Calculated properties

Calculations on triclinic Cu2CdSiS2TeSe (P1) with MS2 (remark: doubtful: it includes the strain energy of another functional's geometry) yield an energy of mixing from Cu2CdSiS2Se2 and Cu2CdSiS2Te2 in the C2 structure of 5.629 meV/atom.